DFT results

* ScAlO3 perovskite [Pnma]: DFT-PBE magnetic moment per atom 0.00 μ_B/atom
* orthorhombic Na2MgF4 [Pbam]: DFT (r2SCAN) magnetic moment per atom 0.00 μ_B/atom
* BaLaFe2ON3 [C2/m]: DFT (r2SCAN) magnetic moment per atom 0.00 μ_B/atom
* LiSmSe2 [R-3m]: DFT-PBEsol (remark: 4f moments left out) magnetic moment per atom 0.00 μ_B/atom
* Y2Fe2Br [P63/mmc]: DFT (r2SCAN) (remark: the magnetic order is undecided) magnetic moment per atom 0.00 μ_B/atom
* spinel Y2ZnSe4: DFT (r2SCAN) magnetic moment per atom 0.00 μ_B/atom
* trigonal Ti2MnCo2Sb3 [P31]: DFT (r2SCAN) magnetic moment per atom 0.50 μ_B/atom
* tetragonal MnRhIr [P4/mmm]: DFT (r2SCAN) (remark: the magnetic order is undecided) magnetic moment per atom 0.19 μ_B/atom
* monoclinic YSc7Rh2 [Pc]: DFT-PBE magnetic moment per atom 0.00 μ_B/atom
* orthorhombic Rb2CuO2 [Immm]: DFT (r2SCAN) magnetic moment per atom 0.00 μ_B/atom
* tetragonal K6Po2Te [I4/mmm]: r2SCAN+rVV10 magnetic moment per atom 0.00 μ_B/atom
* Fr2MgSnTe4 [Fddd]: r2SCAN+rVV10 magnetic moment per atom 0.00 μ_B/atom
* monoclinic LiIO4 [P2/c]: rev-vdW-DF2 magnetic moment per atom 0.00 μ_B/atom
* monoclinic Rb3Lu2CrO6 [C2/m]: DFT (r2SCAN) (remark: the magnetic order is undecided) magnetic moment per atom 0.25 μ_B/atom
* Cs2NaGaF6 [I-4]: DFT (r2SCAN) magnetic moment per atom 0.00 μ_B/atom
* triclinic CrSbS8 [P1]: DFT-PBE magnetic moment per atom 0.00 μ_B/atom
* triclinic Tl3B3S10 [P-1]: DFT (r2SCAN) magnetic moment per atom 0.00 μ_B/atom
* cubic PbZrO3 [Pm-3m]: DFT (r2SCAN) magnetic moment per atom 0.00 μ_B/atom
* half-Heusler HfPdSn: DFT-PBEsol magnetic moment per atom 0.00 μ_B/atom
* CoInF6 [P-1]: r2SCAN+U magnetic moment per atom 0.00 μ_B/atom
* tetragonal MgV2Se4 [I41/amd]: DFT (r2SCAN) magnetic moment per atom 0.57 μ_B/atom
* orthorhombic La2Se2S [Pnma]: hybrid DFT (HSE06) magnetic moment per atom 0.00 μ_B/atom
* rhombohedral Na2OsSbO6 [R32]: r2SCAN+rVV10 magnetic moment per atom 0.00 μ_B/atom
* Ca(BF4)2 [P21]: DFT (r2SCAN) magnetic moment per atom 0.00 μ_B/atom